crystal  space group  system  method  remark  result
tetragonal Ba2NiO4(001) surface  I4/mmm, no. 139  12.9 Å thin film  HISS  doubtful: it includes the strain energy of another functional's geometry  surface energy 0.3 J/m²
monoclinic Pd5Al6  C2/m, no. 12  -  PET-MAD-S 1.6 (machine-learned potential)  -  energy of formation -0.8 eV per atom
Cd3B2O6  P-1  neutral Cd vacancy (site 3 of 3), 44-atom cell  r²SCAN+D3(BJ)-ATM  -  net spin moment of the cell 2 μB; largest spin moment on one atom 0.388 μB
Y3NiAl3  P-1  neutral Al vacancy (next to 2 Al and 3 Ni), 28-atom cell  TASK  -  density of states within about 0.4 eV of the Fermi level 0.641 states/eV per atom